DFT results

[PW91] Ni3Fe (R-3m), +1.5% biaxial strain in the (0001) plane: density of states N(E) averaged over approximately E_F ± 0.2 eV = 1.182 states/eV per atom, ⟨v_F⟩ = 2.745 10⁵ m/s, spin polarisation in the vicinity of the Fermi level = -71.56 %, largest atomic spin magnetic moment = 2.632 μ_B [measured: unstrained Ni3Fe (Pm-3m): ordered moment 3 μB (for Fe, ordered alloy, approximate value, neutron scattering)]
[r²SCAN] RuZrSr2O6 (#123): density of states N(E) averaged over approximately E_F ± 0.2 eV = 0.166 states/eV per atom, spin polarisation in the vicinity of the Fermi level = -99.99 %, largest atomic spin magnetic moment = 1.124 μ_B
[LDA] VScI6 (#162): density of states N(E) averaged over approximately E_F ± 0.2 eV = 0.768 states/eV per atom, spin polarisation in the vicinity of the Fermi level = 99.92 %, largest atomic spin magnetic moment = 1.784 μ_B
[PBEsol+D3(BJ)] CuAuSb (#25), -1.5% biaxial strain in the (001) plane: density of states N(E) averaged over approximately E_F ± 0.2 eV = 0.376 states/eV per atom
[WC] InGaNAs (R3m): density of states N(E) averaged over approximately E_F ± 0.2 eV = 0.099 states/eV per atom
[PBEsol] Cd5ZnP2BiAs (#38): density of states N(E) averaged over approximately E_F ± 0.2 eV = 0.101 states/eV per atom
[PBEsol] Sn4CuAu2Co (#10), +1.5% uniaxial strain along [001]: density of states N(E) averaged over approximately E_F ± 0.2 eV = 0.525 states/eV per atom, strain energy = 1.283 meV atom⁻¹, uniaxial normal stress (compression negative) = 1.323 GPa
[r²SCAN] In6SSe2Te6, freestanding sheet, on the lattice of Sb6SSe2Te6: density of states N(E) averaged over approximately E_F ± 0.2 eV = 0.237 states/eV per atom
[vdW-DF] TiSi2C2Sn (#156), at 8 GPa: density of states N(E) averaged over approximately E_F ± 0.2 eV = 0.402 states/eV per atom, largest atomic spin magnetic moment = 0.113 μ_B
[PBE+D3(BJ)] WNbS2Se2 (#187), +2% biaxial strain in the (0001) plane: density of states N(E) averaged over approximately E_F ± 0.2 eV = 0.514 states/eV per atom, strain energy = 10.72 meV atom⁻¹, average of the two in-plane principal stresses (tension taken as positive) = 4.440 GPa
[LDA] NiCo (#166): density of states N(E) averaged over approximately E_F ± 0.2 eV = 1.094 states/eV per atom, ⟨v_F⟩ = 3.378 10⁵ m/s, spin polarisation in the vicinity of the Fermi level = -69.27 %, largest atomic spin magnetic moment = 1.587 μ_B [measured: NiCo (Fm-3m): ordered moment 1.8 μB (for Co, neutron diffraction)]
[LDA] Sn2Cu5Ag (#25), +0.8% biaxial strain in the (001) plane: density of states N(E) averaged over approximately E_F ± 0.2 eV = 0.247 states/eV per atom